Simulation summary

bare amorphous InGaZnO4, one impact of a neutral 25 eV Cl atom, incident along the normal, on a line that passes 0.86 Å from O 2.0 Å below the top and 1.02 Å from Zn 2.0 Å below the top, slab at 0 K, at the moment of the greatest force on the projectile by RPBE on r2SCAN geometries (remark: not checked against measurements; one trajectory, not a mean; a learned potential made the glass) => potential energy relative to the slab at rest and the projectile at infinity 12.88 eV
(0001) surface of α-quartz SiO₂ with 9.7 geminal silanols per nm², after 9.7 OH/nm² have been substituted by Cl, one impact of a neutral 50 eV Ar atom, 0° incidence, line of flight 1.93 Å from Cl located 0.7 Å above the top and 0.54 Å from O located 1.4 Å under the top, surface temperature 0 K, at the frame of greatest force on the projectile by r²SCAN (remark: not checked against measurements; one trajectory, not a mean) => potential energy relative to the slab at rest and the projectile at infinity 20.18 eV
pristine (100) facet of MgO, one impact of a neutral 50 eV Ar atom, incident along the normal, on a line that passes 0.62 Å from O at the top and 1.48 Å from Mg at the top, slab at 0 K, at the moment of the greatest force on the projectile by r²SCAN (remark: not checked against measurements; one trajectory, not a mean) => potential energy relative to the slab at rest and the projectile at infinity 16.57 eV
bare a-Al₂O₃, one impact of a neutral 25 eV Ar atom, incident along the normal, aimed at a point 0.1 Å from the highest Al atom, on a line that passes 0.10 Å from Al 0.5 Å below the top and 1.69 Å from O at the top, slab at 0 K, at the moment of the greatest force on the projectile by RPBE on r2SCAN geometries (remark: not checked against measurements; one trajectory, not a mean; a learned potential made the glass) => potential energy relative to the slab at rest and the projectile at infinity 13.91 eV